| Formula | Symmetry | Case | Method | Remark | Result |
|---|---|---|---|---|---|
| Zn2CdSe2Te | Cmc21 | - | r²SCAN-L | - | hole eff. mass (directional harmonic avg.) 0.284 m₀ |
| Cs2RbKI4 | Cmmm | - | r2SCAN | doubtful | hole eff. mass (directional harmonic avg.) 1.226 m₀ |
| Ca3MgSe4 | Pm-3m | - | PBEsol | - | hole eff. mass (directional harmonic avg.) 0.325 m₀; G_VRH 35.51 GPa; VRH-averaged elastic modulus E 87.47 GPa; frequency of the highest optical mode at Γ in the computed cell 218.4 1/cm; E_mix (ref. MgSe and CaSe, both Fm-3m) 39.24 meV/atom; Poisson's ratio from the Hill-averaged bulk and shear moduli 0.232 |
| Mg2CdZnO4 | R3m | - | PBEsol | - | hole eff. mass (directional harmonic avg.) 1.117 m₀; G_VRH 77.14 GPa; VRH-averaged elastic modulus E 199.3 GPa; elastic constant C11 266.1 GPa; elastic constant C12 105.2 GPa |
| SrGeAs2O8 | C2/m | - | mTASK | doubtful | hole eff. mass (directional harmonic avg.) 2.072 m₀ |
| Be2Zn2STe3 | Pmm2 | - | PBEsol+D3(BJ) | - | hole eff. mass (directional harmonic avg.) 0.284 m₀ |
| Rb2K3LiO2Te | Pmm2 | - | SCAN+rVV10 | doubtful | hole eff. mass (directional harmonic avg.) 2.405 m₀ |
| YLuSi2O7 | C2 | - | r²SCAN+D3(BJ)-ATM | - | hole eff. mass (directional harmonic avg.) 2.533 m₀; frequency of the highest optical mode at Γ in the computed cell 1092 1/cm; E_mix (ref. Y2Si2O7 and Lu2Si2O7, both C2/m) -0.582 meV/atom |
| B2NP | I-42d | - | LMBJ | - | hole eff. mass (directional harmonic avg.) 1.193 m₀ |
| InGaB2N4 | I-42m | - | PBEsol | - | hole eff. mass (directional harmonic avg.) 0.467 m₀; G_VRH 139.9 GPa; VRH-averaged elastic modulus E 351.3 GPa; elastic constant C11 354.2 GPa; elastic constant C12 169.2 GPa |
| Li2SrSe2 | P-3m1 | - | PBEsol+D3(BJ) | - | hole eff. mass (directional harmonic avg.) 0.488 m₀ |
| KHBr2 | C2/c | - | LDA | - | hole eff. mass (directional harmonic avg.) 1.293 m₀ |
| strontium zinc oxide | Cmcm | - | r2SCAN | doubtful | hole eff. mass (directional harmonic avg.) 1.228 m₀ |
| SrMgO2 | P4/mmm | - | r2SCAN | - | hole eff. mass (directional harmonic avg.) 1.072 m₀ |
| Ca4ZnO5 | I4 | - | PBEsol+U | - | hole eff. mass (directional harmonic avg.) 0.903 m₀ |
| Cd3ZnSe3Te | P3m1 | - | r2SCAN | - | hole eff. mass (directional harmonic avg.) 0.275 m₀ |
| CaIn2PbI5Br | P1 | - | r2SCAN | - | hole eff. mass (directional harmonic avg.) 2.783 m₀; frequency of the highest optical mode at Γ in the computed cell 172.5 1/cm; E_mix (ref. CaIn2PbBr6 and CaIn2PbI6, both R3) 2.461 meV/atom |
| Be2ZnCdSe4 | I-4 | - | r²SCAN+D4 | - | hole eff. mass (directional harmonic avg.) 0.364 m₀; frequency of the highest optical mode at Γ in the computed cell 509.8 1/cm; E_mix (ref. BeCdSe2 and BeZnSe2, both I-42d) 10.79 meV/atom |
| CaCd2ZnTe4 | R3m | - | SCAN+rVV10 | - | hole eff. mass (directional harmonic avg.) 0.393 m₀ |
| CuScTe2 | R3m | - | LDA | doubtful: the gap is so narrow that the bands may be inverted | hole eff. mass (directional harmonic avg.) 0.590 m₀ |
| Na2CdSe2 | P3m1 | - | r2SCAN | - | hole eff. mass (directional harmonic avg.) 0.382 m₀ |
| MgSb2 | Pna2_1 | - | PBEsol | - | hole eff. mass (directional harmonic avg.) 0.593 m₀; G_VRH 11.49 GPa; VRH-averaged elastic modulus E 30.90 GPa; Poisson's ratio from the Hill-averaged bulk and shear moduli 0.345; vL (polycrystal) 3.409 km s⁻¹ |
| NaRbSe | P4/nmm | - | PBEsol | doubtful | hole eff. mass (directional harmonic avg.) 1.406 m₀ |
| ZnB2GeO6 | R-3 | - | PBEsol | doubtful | hole eff. mass (directional harmonic avg.) 1.913 m₀ |
| K2H2Se | C2/c | - | SCAN+rVV10 | doubtful | hole eff. mass (directional harmonic avg.) 3.276 m₀ |
| RbKZn2P2 | P-3m1 | - | r2SCAN | - | hole eff. mass (directional harmonic avg.) 0.220 m₀ |
| MgHgGe2As4 | I-4 | - | r²SCAN+D3(BJ) | - | hole eff. mass (directional harmonic avg.) 0.104 m₀ |
| In6P3As2Sb | P-4m2 | - | r2SCAN | doubtful: the gap is so narrow that the bands may be inverted | hole eff. mass (directional harmonic avg.) 0.070 m₀ |
| W3MoSe4Te4 | Pmm2 | - | r2SCAN | doubtful | hole eff. mass (directional harmonic avg.) 1.181 m₀ |
| cesium silver bismuth bromide | Fm-3m | under 2 GPa pressure | TASK | - | hole eff. mass (directional harmonic avg.) 0.347 m₀ |
| Sr2MgS3 | P-3m1 | - | rev-vdW-DF2 | - | hole eff. mass (directional harmonic avg.) 0.507 m₀; G_VRH 33.34 GPa; VRH-averaged elastic modulus E 84.03 GPa; elastic constant C11 95.04 GPa; elastic constant C12 39.69 GPa |
| Ag2InGaTe4 | I-42m | - | TASK | - | hole eff. mass (directional harmonic avg.) 0.187 m₀ |